Simulation summary

polar orthorhombic (Pca21) HfO<sub>2</sub> with La on 3.12% of the cation sites and Ta on 3.12% of the cation sites, stress-free, Hf<sub>30</sub>LaTaO<sub>64</sub> SQS supercell, one configuration by r²SCAN+rVV10 (remark: not checked against measurements) → lattice constant a 5.245 Å, b lattice parameter 5.037 Å, lattice constant c 5.061 Å